DFT results

Q: What does HSE12s give for ScLiAlSn in Pmmm?
A: The aggregate shear-wave velocity V_S is 3.578 km/s and the Debye temperature derived from elastic moduli is 439.1 K.

Q: What does PET-MAD-S 1.6 (machine-learned potential) give for La8Pd2Ag in C2/m?
A: The cell volume per atom is 30.5 Å³/atom.

Task: estimate the BLYP result for Sn2Te in P63/mmc.
Answer: cell volume per atom 34.1 Å³/atom

Q: What does WC give for CaMnCl6 in R-3?
A: The net magnetic moment μ is 0.38 Bohr magnetons per atom.

Task: estimate the PET-MAD-S 1.6 (machine-learned potential) result for Hf3Al in Pm-3n.
Answer: heat of formation -0.17 eV/atom

Q: What does r²SCAN-L give for HfMn2Al5 in I4/mmm?
A: The N(E) within ~0.4 eV of E_F is 0.407 states/eV per atom and the largest on-site spin moment is 2.518 μ_B.

Q: What does SCAN+rVV10 give for β1-Cu3Al in Fm-3m?
A: The cell volume per atom is 11.8 Å³/atom.

Q: What does DFT (PBEsol) give for Rb2K2Pb2SnSi in Amm2?
A: The heat of formation is 0.03 eV/atom.